Compound  Case  Functional  Remark  Electronic part (gas phase) of the Gibbs activation barrier at 25 °C [kJ/mol]  Implicit-solvent correction to the activation free energy at 25 °C [kJ/mol]  Zero-point vibrational energy (ZPVE) contribution to the Gibbs energy of activation at 25 °C [kJ/mol]  Thermal enthalpy contribution to the Gibbs free energy of activation at 25 °C [kJ/mol]  Activation entropy term −TΔS‡ at 25 °C [kJ/mol]
the aqueous cleavage of the Si-N bond of Si(OH)3-NHSiF3 (a cluster model of silicon nitride) by F⁻  3 further explicit waters, etchant at 1 mol/L, associative path  ωB97M-V/SMD//B3LYP-D4  this method missed its lab check; ωB97M-V's Si-N barriers are far below those from measured etch rates  -95.5  86.5  13.2  -5.1  68.9
Ge–Ge bond scission in the Ge model cluster Ge(GeH₃)F₂–GeH₃ by F⁻(aq)  3 further explicit waters, etchant at 1 mol/L, associative path  ωB97M-V/SMD//B3LYP-D4  this method missed its lab check; B3LYP-D4 and ωB97M-V disagree, so the saddle may be misplaced; ωB97M-V's barriers for Ge and SiGe are far above those from measured etch rates  26.0  29.6  7.8  -2.6  63.8
aqueous-phase Si–C bond cleavage by H2O in Si(OH)₃-CH₂SiH₃ (SiC or SiCO cluster model)  no further explicit waters, etchant at 1 mol/L, direct path with no adduct  ωB97M-V/SMD//B3LYP-D4  this method missed its lab check  153.6  23.0  1.6  -4.7  32.4
hydrolysis of the Si–O bond of Si(CH₃)₃-OSiH₃ (a low-k organosilicate cluster model) in aqueous solution  3 further explicit waters, in pure water, direct path with no adduct  ωB97M-V/SMD//B3LYP-D4  this method missed its lab check  169.2  -65.0  0.5  -0.9  45.0